Simulation summary

Formula & Symmetry & Theory & Mean interband ε2 from 800 to 2500 nm \\
\hline
barium indium silicide (Ba5In5Si) & P-6m2, #187 & r2SCAN meta-GGA & 24 \\
titanium cobalt germanide (Ti2CoGe2) & C2/m, #12 & r2SCAN meta-GGA & 36 \\
Mn3Ni & P4/mmm & r2SCAN meta-GGA & 23 \\
calcium cobalt silicide (CaCoSi3) & Cmmm, #65 & r2SCAN meta-GGA & 24 \\
W3Rh5 & Amm2 & r2SCAN meta-GGA & 61 \\
Zr4Rh3Pd & Pm & r2SCAN meta-GGA & 37 \\
NbCuSi & Pnma & r2SCAN meta-GGA & 38 \\
Ba4Nb14O23 & Cmmm & r2SCAN meta-GGA & 11 \\
Zr3NiIr2Ga3 & P-62m & r2SCAN meta-GGA & 30 \\
Ta5P4 & I4/m & r2SCAN meta-GGA & 36 \\
calcium gold antimonide (Ca3Au2Sb2) & C2/m, #12 & r²SCAN+rVV10 & 8.8 \\
Mg-Hf-Rh-Ga compound Mg2HfRh4Ga & P4/mmm, #123 & r2SCAN meta-GGA & 27 \\
Ba2Pt6BAs & R-3m & r2SCAN meta-GGA & 34 \\
Ti2MnCo3 & Cmmm & r2SCAN meta-GGA & 18 \\
Li2ScSbO & P4/mmm, #123 & r2SCAN meta-GGA & 7.6 \\
Zr2N & P42/mnm & r2SCAN meta-GGA & 23 \\
Fe-Rh compound Fe2Rh & P-3m1, #164 & r2SCAN meta-GGA & 44 \\
SrPt5Si3 & Cmcm & r2SCAN meta-GGA & 28 \\
Th-Fe compound Th2Fe17 & R-3m, #166 & r2SCAN meta-GGA & 44 \\
Ti-Cu-Sn compound Ti2CuSn & P4/mmm, #123 & r2SCAN meta-GGA & 32 \\
Sc-Nb-Pd compound Sc3NbPd12 & P4/mmm, #123 & r2SCAN meta-GGA & 18 \\
Hf-Ni-Ag compound Hf2Ni2Ag & P4/mbm, #127 & r2SCAN meta-GGA & 35 \\
Mg2RuRhAs2 & Ibam & r2SCAN meta-GGA & 22 \\
lanthanum palladium platinum phosphide (LaPd2PtP) & P4/nmm, #129 & r2SCAN meta-GGA & 34 \\